formula	method	lowest optical phonon at the zone centre (negative if imaginary) [cm⁻¹]	birefringence (extraordinary less ordinary index)
half-Heusler PtHfGe	GGA-PBE	164.7	0.000